Simulation summary

With revPBE, we obtain for rhombohedral antimony tritelluride (remark: it relaxed far from the starting structure) a ΔE_f of -0.1 eV/atom. In the lab, Sb2Te3 (R-3m) shows a formation enthalpy of -56.5 kJ/mol (rhombohedral, 298 K).